formula & symmetry & system & theory & remark & result & measured \\
\hline
tetragonal MoRu2Co & P4/mmm & - & DFT-HSE06 & doubtful: it includes the strain energy of another functional's geometry & heat of formation 0.20 eV per atom & - \\
hexagonal ordered Si0.5Ge0.5 & P-6m2 & -0.5% biaxial strain in the (0001) plane & PBE0-1/3 & - & calculated band gap Eg 1.98 eV & Si0.5Ge0.5 (alloy, amorphous): optical gap = 1.43 eV (film, hydrogenated a-Si,Ge:H, about 50 at.% Ge, magnetron sputtered, Tauc plot) \\
monoclinic ordered Cd0.25Mg0.75S0.5Te0.5 & Pm & - & PET-MAD-S 1.6 (machine-learned potential) & - & arithmetic mean of the Voigt and Reuss shear moduli 16.85 GPa; Young's modulus E in the Hill approximation 44.84 GPa; Hill-averaged Poisson ratio 0.331; longitudinal acoustic velocity (polycrystalline average) 4.249 km/s; transverse acoustic velocity vT in polycrystalline form 2.136 km/s; ΘD (elastic) 233.8 K & - \\
argutite (GeO2) & - & - & B3LYP & - & minimum optical phonon frequency ω_min at the Γ point (imaginary modes negative) 176.9 cm^-1 & - \\
monoclinic BaPbS2 & Pm & - & PET-OMAD-S (machine-learned potential) & - & mean atomic volume 29.6 Å^3/atom & - \\
rhombohedral TlRhF6 & R-3 & - & N12 & doubtful & hole conductivity effective mass (directional harmonic mean) 6.300 m₀ & - \\
orthorhombic ordered In0.5Al0.5As0.5Sb0.5 & Pmm2 & -1.2% uniaxial strain along [010] & DFT-PBEsol & without LO-TO splitting & ω_max(Γ) 335 cm^-1 & - \\
LiSr2AuO4 & P4/mmm & - & PET-OMat-S+D3(BJ) (machine-learned potential) & without LO-TO splitting & ω_max(Γ) 604 cm^-1 & - \\